Calculated properties

SevenNet-0 (machine-learned potential) gives monoclinic Cs4IrS4 (space group C2/m, monoclinic) (remark: not the ground state; doubtful: it relaxed to a cell whose proportions differ from the given one's by over 8%) a mean atomic volume of 38.1 Å³ per atom.